DFT results

According to r2SCAN shifted to the HSE06 gap, Rb2MgSnF6 (space group Fm-3m) has a long-wavelength refractive index of 1.60, an optical permittivity ε_opt of 2.55, a 589 nm refractive index of 1.62, an Abbe number (ν_d) of 33, a direct absorption onset at α = 1 μm⁻¹ of 5.60 eV and a theoretical absorption onset relative to the band gap of 0.16 eV.

At the DFT-r2SCAN level, Zr₃Ni₃Ga₈ (space group C2/m) shows a per-atom electron population of the occupied Ga(4p) states of 2.3 and a mean energy of the filled gallium 4p states measured from the Fermi level of -3.93 eV.

According to DFT-r2SCAN, CaPtInGa (space group C2/m) has a worst-axis ρ_0λ of 20.7 ×10⁻¹⁶ Ω m².

At the DFT-r2SCAN level, LaMg₂CuAu₄ (space group R3̄m) shows a wavelength of the reflectance dip of 440 nm and a reflectance at the local minimum of the reflection spectrum of 52 %.

According to DFT-r2SCAN, NiRh₂Cu (space group Pmm2) has a total magnetic moment per atom of 0.55 μB per atom.

At the DFT-r2SCAN level, Ti₇Co₆ (space group R3̄m) (remark: metallic, and in good metals electrons carry most of the heat) shows a bulk/shear modulus ratio of 2.51, a longitudinal speed of sound of 6.09 km/s, a transverse speed of sound of 3.11 km/s, an average acoustic velocity of 3.49 km/s, a characteristic Debye temperature Θ of 439 K and a κ_ph,min of 1.2 W/m·K.

According to r2SCAN+U, K₂TiF₅ (space group Pnma) has an elastic tensor component C11 of 64.5 GPa, an elastic tensor component C12 of 20.5 GPa, an elastic tensor component C13 of 25.6 GPa, an elastic tensor component C22 of 98.9 GPa, an elastic tensor component C23 of 22.0 GPa and an elastic tensor component C33 of 63.5 GPa.

At the DFT-r2SCAN level, ThCuSi (space group P6̄m2) shows a volume-specific absorption cross-section σ_abs/V of a small sphere in H₂O (400–700 nm) of 14 μm²/μm³ and a volume-specific absorption cross-section σ_abs/V of a small sphere in H₂O (700–1350 nm) of 4.3 μm²/μm³.